With PET-OMat-S (machine-learned potential), we obtain for Pd2AgB (space group R3m) a lowest zone-centre optic mode frequency (negative when imaginary) of 68.29 1/cm.